Calculated properties

According to rev-vdW-DF2, the Mn_Mo defect 0.7 Å below the Mo(111) surface has a height h of Mn above the top atoms of the bare surface of -0.92 angstrom, an off-center displacement of Mn of 0.19 angstrom, a nearest Mn–Mo separation of 2.46 angstrom, an atoms-in-molecules (AIM) charge of manganese of -0.24 e, a change in slab magnetic moment Δμ of 0.1 μB and a largest atomic displacement in the host lattice of 0.14 angstrom.